DFT results

rhombohedral MnSc8In22TcS48 in R3, rhombohedral by DFT (r2SCAN) → formation energy -1.08 eV/atom
RhTa7Nb7ReO40 in Cm, (110) surface by DFT (r2SCAN) (remark: may be polar) → surface energy 0.78 J/m2